DFT results

Task: estimate the DFT (PBEsol) result for In_5 on Si(100)-(2×1) fully terminated by H at one H per dimer atom (unreacted adsorbed state) (remark: the same calculation in r2SCAN+rVV10 missed its lab check; a larger cell may hold a lower, longer shape; rests on an intact structure that is metastable against reacting with the surface; the flat form isn't level).
Answer: energy of the heaped or upright form less the flat-lying form 0.14 eV

Q: What does DFT (PBEsol) give for a 3-atom Cu cluster on monolayer 1T-HfS2 (unreacted with the surface) (remark: the same calculation in r2SCAN+rVV10 missed its lab check; the flat form isn't level)?
A: The energy of the heaped or upright form less the flat-lying form is -0.21 eV.

Q: What does DFT (PBEsol) give for a 4-atom Cu cluster on α-cristobalite SiO2(101) with 2.4 OSiMe3 and 2.4 OH per nm² (unreacted with the surface) (remark: the same calculation in r2SCAN+rVV10 missed its lab check; may include a change of the surface itself; an atom lies within the surface; the flat form isn't level)?
A: The energy of the heaped or upright form less the flat-lying form is -0.33 eV.

Task: estimate the DFT (PBEsol) result for Pt_5 cluster on the clean AlN(10-10) surface (unreacted adsorbed state) (remark: the same calculation in r2SCAN+rVV10 missed its lab check; a larger cell may hold a lower, longer shape).
Answer: energy of the heaped or upright form less the flat-lying form 0.18 eV

Task: estimate the RPBE result for a 6-atom Ni cluster on Cu(100) (unreacted with the surface) (remark: the same calculation in r2SCAN+rVV10 missed its lab check; the program warned about an electronic state).
Answer: energy of the heaped or upright form less the flat-lying form 0.37 eV

Q: What does DFT (PBEsol) give for a 5-atom Zn cluster on bare Ti-terminated TiN(111) (unreacted adsorbed state) (remark: the same calculation in r2SCAN+rVV10 missed its lab check; includes a change of the slab's own moment; a larger cell may hold a lower, longer shape; the slab's magnetism may be an artefact)?
A: The energy of the heaped or upright form less the flat-lying form is 1.09 eV.

Task: estimate the DFT (PBEsol) result for a 2-atom Mo cluster on monolayer WSe2 (unreacted with the surface) (remark: the same calculation in r2SCAN+rVV10 missed its lab check; rests on an intact structure that is metastable against reacting with the surface).
Answer: energy of the heaped or upright form less the flat-lying form 0.20 eV

Task: estimate the DFT (PBEsol) result for Ru_3 cluster on 1L-MoS<sub>2</sub> (unreacted adsorbed state) (remark: the same calculation in r2SCAN+rVV10 missed its lab check).
Answer: energy of the heaped or upright form less the flat-lying form 1.05 eV

Task: estimate the r2SCAN+rVV10 result for Al_3 cluster on the clean MgO(100) surface (unreacted adsorbed state) (remark: this method missed its lab check).
Answer: energy of the heaped or upright form less the flat-lying form 0.02 eV

Task: estimate the RPBE result for palladium cluster (n = 5) on a bare theta-phase TaN(0001) substrate with an tantalum-terminated surface (unreacted adsorbed state) (remark: the same calculation in r2SCAN+rVV10 missed its lab check; a larger cell may hold a lower, longer shape).
Answer: energy of the heaped or upright form less the flat-lying form 2.37 eV

Q: What does DFT (PBEsol) give for a 2-atom Pt cluster on bare TaC(100) (unreacted with the surface) (remark: the same calculation in r2SCAN+rVV10 missed its lab check)?
A: The energy of the heaped or upright form less the flat-lying form is 1.96 eV.

Task: estimate the r2SCAN+rVV10 result for W_4/CoSi<sub>2</sub>(111) (bare, Si-Co-Si-terminated) (unreacted adsorbed state) (remark: this method missed its lab check; rests on an intact structure that is metastable against reacting with the surface; the flat form isn't level).
Answer: energy of the heaped or upright form less the flat-lying form 0.28 eV